Computed values

formula; symmetry; method; shear modulus [GPa]; Young's modulus [GPa]
Pd2Cu3Zn2; R-3m; r²SCAN; 43; 119
tetragonal Re2O5F; P4/mmm; GGA-PBE; 104; 267
hexagonal CrNiAs; P-62m; GGA-PBE; 61; 158
trigonal Na3Sc3C2Cl4; P-3m1; r²SCAN; 41.5; 103
tetragonal lithium borofluoride; I-4; r²SCAN; 3; 7
Mn2O3(OH); Pmn21; r2SCAN+rVV10; 43; 115
LuSc2Pt4In; R-3m; r²SCAN; 28; 79
CsCl-type LuIr; -; GGA-PBE; 46; 125